{"compound": "Mo3 Rh1", "space_group": "Pm-3n", "system": "on the lattice of Nb3Rh", "method": "AM05", "density of electronic states g(E) within roughly 0.2 eV on either side of the Fermi level [states/eV per atom]": 1.508}
{"compound": "Rb1 Te3 V1", "space_group": "C2221", "system": "on the lattice of CsVTe3", "method": "r²SCAN", "remark": "doubtful", "density of electronic states g(E) within roughly 0.2 eV on either side of the Fermi level [states/eV per atom]": 0.256}
{"compound": "Al1 Ca1 Pd3 Zn1", "space_group": "P2/m", "method": "r²SCAN", "density of electronic states g(E) within roughly 0.2 eV on either side of the Fermi level [states/eV per atom]": 0.339}
{"compound": "MgHg2SSe2", "space_group": "Immm", "method": "r²SCAN", "density of electronic states g(E) within roughly 0.2 eV on either side of the Fermi level [states/eV per atom]": 0.261}
{"compound": "Y4Ga2N", "space_group": "I4/mmm", "method": "LDA", "density of electronic states g(E) within roughly 0.2 eV on either side of the Fermi level [states/eV per atom]": 0.473}
{"compound": "Ge3 Y1", "space_group": "Cmcm", "system": "+2.4% biaxial strain in the (010) plane", "method": "r²SCAN-L", "density of electronic states g(E) within roughly 0.2 eV on either side of the Fermi level [states/eV per atom]": 0.343}
{"compound": "Hf2 Te6 Ti1", "space_group": "C2/m", "method": "revTPSS", "density of electronic states g(E) within roughly 0.2 eV on either side of the Fermi level [states/eV per atom]": 0.329}
{"compound": "ordered W0.375Mo0.625", "space_group": "P4mm", "method": "PBEsol", "remark": "doubtful", "density of electronic states g(E) within roughly 0.2 eV on either side of the Fermi level [states/eV per atom]": 0.511}
{"compound": "Co3 Ni1 Si4", "space_group": "R3", "method": "PBEsol", "density of electronic states g(E) within roughly 0.2 eV on either side of the Fermi level [states/eV per atom]": 0.394}
{"compound": "Nb6RhNi", "space_group": "Pm-3", "method": "MS-B86bl", "density of electronic states g(E) within roughly 0.2 eV on either side of the Fermi level [states/eV per atom]": 0.791}
{"compound": "Ag3 V1", "space_group": "Pm-3m", "method": "HSE06", "density of electronic states g(E) within roughly 0.2 eV on either side of the Fermi level [states/eV per atom]": 0.383, "electron spin polarization in an energy window around EF [%]": 11.42, "max. atomic spin moment ms [μB]": 3.024}
{"compound": "BaRh2GaAs", "space_group": "I4mm", "system": "+1% biaxial strain in the (100) plane, other dimensions held", "method": "HSE06", "density of electronic states g(E) within roughly 0.2 eV on either side of the Fermi level [states/eV per atom]": 0.206, "E_strain [meV atom⁻¹]": 2.073, "average in-plane stress (tensile positive) [GPa]": 1.521}
{"compound": "C4 Ge1 Pb5", "space_group": "I-4m2", "system": "-0.5% biaxial strain in the (001) plane", "method": "PBEsol", "density of electronic states g(E) within roughly 0.2 eV on either side of the Fermi level [states/eV per atom]": 0.154, "E_strain [meV atom⁻¹]": 0.368, "average in-plane stress (tensile positive) [GPa]": -0.522}
{"compound": "In4 Ni3 Pd1", "space_group": "Im-3m", "method": "HSE06", "remark": "doubtful", "density of electronic states g(E) within roughly 0.2 eV on either side of the Fermi level [states/eV per atom]": 0.341}
{"compound": "Ag2 Co1 Cu1 N2 Sr4", "space_group": "I4/mmm", "method": "PBEsol", "density of electronic states g(E) within roughly 0.2 eV on either side of the Fermi level [states/eV per atom]": 0.485, "electron spin polarization in an energy window around EF [%]": -17.63, "max. atomic spin moment ms [μB]": 0.851}
{"compound": "TaV2Ru", "space_group": "F-43m", "method": "r²SCAN+rVV10", "density of electronic states g(E) within roughly 0.2 eV on either side of the Fermi level [states/eV per atom]": 0.618, "average band velocity magnitude at EF [10⁵ m/s]": 4.511, "ħω_p (directional average) [eV]": 5.490, "(ρλ)_avg over directions [10⁻¹⁶ Ω m²]": 9.267}
{"compound": "Cu3 La2 Ru1", "space_group": "R-3m", "method": "PBEsol", "density of electronic states g(E) within roughly 0.2 eV on either side of the Fermi level [states/eV per atom]": 0.610, "Voigt–Reuss–Hill shear modulus [GPa]": 26.57, "Young's modulus E in the Hill approximation [GPa]": 73.65, "C11 [GPa]": 138.4, "C12 [GPa]": 111.2, "C13 [GPa]": 75.80}
{"compound": "Si5C3", "space_group": "R3m", "method": "rMS-RPBEl", "density of electronic states g(E) within roughly 0.2 eV on either side of the Fermi level [states/eV per atom]": 0.156}
{"compound": "Cd6Ga2N", "space_group": "Fm-3m", "method": "LDA", "density of electronic states g(E) within roughly 0.2 eV on either side of the Fermi level [states/eV per atom]": 0.351}
{"compound": "Sc1 Y1 Zn2", "space_group": "P4/mmm", "method": "PBEsol", "density of electronic states g(E) within roughly 0.2 eV on either side of the Fermi level [states/eV per atom]": 1.011, "average band velocity magnitude at EF [10⁵ m/s]": 2.447, "Voigt–Reuss–Hill shear modulus [GPa]": 39.87, "Young's modulus E in the Hill approximation [GPa]": 101.5, "C11 [GPa]": 103.0, "C12 [GPa]": 59.56}
{"compound": "Ag2 Ca1 In1", "space_group": "Fm-3m", "method": "r²SCAN-L", "density of electronic states g(E) within roughly 0.2 eV on either side of the Fermi level [states/eV per atom]": 0.439, "average band velocity magnitude at EF [10⁵ m/s]": 8.007}
{"compound": "Al1 Cu1 Hf1 Ni1", "space_group": "P63mc", "method": "AM05", "density of electronic states g(E) within roughly 0.2 eV on either side of the Fermi level [states/eV per atom]": 0.567}
{"compound": "Ag4 Au1 Sn1", "space_group": "C2/m", "method": "LDA", "density of electronic states g(E) within roughly 0.2 eV on either side of the Fermi level [states/eV per atom]": 0.278}
{"compound": "CaTiN2", "space_group": "R-3m", "method": "LDA", "density of electronic states g(E) within roughly 0.2 eV on either side of the Fermi level [states/eV per atom]": 0.035}